Calculated properties

| Compound | System | Functional | Remark | Result |
|---|---|---|---|---|
| gaseous WOCl4(PMe3) | name: tetrachlorooxo(trimethylphosphine)tungsten | G0W0@ωB97X-D3(BJ)//ωB97X-D3(BJ) | not checked against measurements | electron binding energy of occupied level 19, numbered downward from the highest with degenerate levels taken together 14.7 eV; electron binding energy of occupied level 20, numbered downward from the highest with degenerate levels taken together 15.1 eV; electron binding energy of occupied level 21, numbered downward from the highest with degenerate levels taken together 15.9 eV; electron binding energy of occupied level 22, numbered downward from the highest with degenerate levels taken together 16.4 eV; electron binding energy of occupied level 23, numbered downward from the highest with degenerate levels taken together 18.9 eV; electron binding energy of occupied level 24, numbered downward from the highest with degenerate levels taken together 23.4 eV |
| gaseous Cr(C6H6)(CO)2 | name: (benzene)dicarbonylchromium | G0W0@ωB97X-D3(BJ)//ωB97X-D3(BJ) | not checked against measurements; a ground state's spin is unsure | electron binding energy of occupied level 19, numbered downward from the highest with degenerate levels taken together 20.2 eV; electron binding energy of occupied level 20, numbered downward from the highest with degenerate levels taken together 24.2 eV; electron binding energy of occupied level 21, numbered downward from the highest with degenerate levels taken together 27.1 eV; electron binding energy of occupied level 22, numbered downward from the highest with degenerate levels taken together 33.7 eV |
| gaseous WPhCl5 | name: pentachloro(phenyl)tungsten | G0W0@ωB97X-D3(BJ)//ωB97X-D3(BJ) | not checked against measurements | electron binding energy of occupied level 19, numbered downward from the highest with degenerate levels taken together 15.7 eV; electron binding energy of occupied level 20, numbered downward from the highest with degenerate levels taken together 17.4 eV; electron binding energy of occupied level 21, numbered downward from the highest with degenerate levels taken together 19.7 eV; electron binding energy of occupied level 22, numbered downward from the highest with degenerate levels taken together 23.6 eV; electron binding energy of occupied level 23, numbered downward from the highest with degenerate levels taken together 24.7 eV; electron binding energy of occupied level 24, numbered downward from the highest with degenerate levels taken together 25.1 eV |
| gaseous MoCl2(OEt) | name: dichloro(ethoxo)molybdenum | G0W0@ωB97X-D3(BJ)//ωB97X-D3(BJ) | not checked against measurements | electron binding energy of occupied level 19, numbered downward from the highest with degenerate levels taken together 21.2 eV; electron binding energy of occupied level 20, numbered downward from the highest with degenerate levels taken together 24.3 eV; electron binding energy of occupied level 21, numbered downward from the highest with degenerate levels taken together 24.8 eV; electron binding energy of occupied level 22, numbered downward from the highest with degenerate levels taken together 31.0 eV |
| gaseous Ir(thd)(CO)2 | name: dicarbonyl(2,2,6,6-tetramethyl-3,5-heptanedionato)iridium | G0W0@ωB97X-D3(BJ)//ωB97X-D3(BJ) | not checked against measurements | electron binding energy of occupied level 19, numbered downward from the highest with degenerate levels taken together 15.3 eV; electron binding energy of occupied level 20, numbered downward from the highest with degenerate levels taken together 15.4 eV; electron binding energy of occupied level 21, numbered downward from the highest with degenerate levels taken together 15.6 eV; electron binding energy of occupied level 22, numbered downward from the highest with degenerate levels taken together 15.8 eV; electron binding energy of occupied level 23, numbered downward from the highest with degenerate levels taken together 16.0 eV; electron binding energy of occupied level 24, numbered downward from the highest with degenerate levels taken together 16.2 eV |